Calculated properties

With r2SCAN+rVV10, we obtain for MgSc2TaS6 (P-1) a density of 4.01 g/cm³, an energy above competing phases of 47 meV/atom, a cohesive energy of 5.47 eV/atom and a states at Fermi level of 0.14 per eV per atom. Calculations on orthorhombic MgIn2SnO6 (Pcca) with r2SCAN+rVV10 yield a density of 6.36 g/cm³ and a cohesive energy of 4.90 eV/atom. With HSE06, we obtain for hexagonal LuTa7O19 (P-6c2) a net magnetic moment of 0.00 μB/atom. Calculations on rhombohedral TiTa7Fe4Ir6Sn8 (R3m) with r2SCAN yield a volume of 18.2 Å³/atom. Calculations on the (11-2) face of monoclinic V2PdAu2 (C2/m) with r2SCAN yield a work function of 4.68 eV. Calculations on trigonal TiSi2N4 (P-3m1) with r2SCAN yield a density of 3.64 g/cm³, an energy above competing phases of 101 meV/atom and a cohesive energy of 6.06 eV/atom. Calculations on monoclinic FePdF6 (C2/c) with r2SCAN+U yield a density of 4.54 g/cm³. With HSEsol, we obtain for tetragonal KMgSb (P4/nmm) a calculated least direct gap of 1.89 eV, a calculated band gap with spin-orbit coupling of 1.66 eV, a density of 3.29 g/cm³ and an energy above competing phases of -122 meV/atom.